First-principles data

| Formula | Symmetry | Case | Method | Remark | Result |
|---|---|---|---|---|---|
| diamond cubic Si | Fd-3m | interstitial vanadium (V, which isn't a vacancy), charge +1, spin 2, about D2d symmetry, nucleus: Si with 4 Si at 2.35 to 2.42 Å and 1 V at 2.75 Å, 2.75 Å from the atom with the most spin, mean of 2 alike | PBEsol on HSE06 geometries | the ground state is unsure; not a gapped ground state in this method | net spin within the atom's Voronoi cell 0.088 electrons |
| 4H-SiC | P63mc | interstitial Ti, 4H polytype, charge +1, spin 3/2, about C3v symmetry, nucleus: Si with 4 C at 1.88 to 1.89 Å, 3.68 Å from the atom with the most spin, mean of 3 alike | PBEsol on HSE06 geometries | - | net spin within the atom's Voronoi cell 0.018 electrons |
| β-Si3N4 | #176 | iron dopant on a silicon site, charge +1, spin 5/2, about Cs symmetry, nucleus: Fe with 4 N at 1.84 to 2.00 Å, part of the defect and with the most spin | HSE06 | a state with opposed spins is lower; not HSE06's ground state | net spin within the atom's Voronoi cell 3.833 electrons; PAW-sphere s spin population of the atom 0.021 electrons; l = 1 component of the spin population in the atom's PAW sphere 0.081 electrons; d-orbital spin population in the atom's PAW sphere 3.650 electrons |
| monoclinic HfO2 | #14 | complex formed by a titanium dopant on a hafnium site and a vacant oxygen site, charge +1, spin 1/2, on the O site with 3 Hf at a mean 2.08 Å, about C1 symmetry, nucleus: Hf with 7 O at 2.06 to 2.27 Å, 3.32 Å from the atom with the most spin | PBEsol on HSE06 geometries | - | net spin within the atom's Voronoi cell 0.005 electrons |
| α-quartz SiO2 | P3221 | Al on Si's site next to interstitial H, charge +1, spin 1/2, about C1 symmetry, nucleus: Si with 4 O at 1.60 to 1.61 Å, 3.66 Å from the atom with the most spin | HSE06 | HSE06, which gave the structure, may spread the hole too far | net spin within the atom's Voronoi cell -0.002 electrons; PAW-sphere s spin population of the atom -0.001 electrons; l = 1 component of the spin population in the atom's PAW sphere -0.003 electrons |